DFT results

With PBEsol, we obtain for ZrTi$_3$Au$_4$Al$_4$ (space group C2/m, #12) (remark: doubtful: the cell and its end members may not have kept one structure) a mixing enthalpy with respect to P63/mmc TiAuAl and P63/mmc ZrAuAl of 6.861 meV per atom.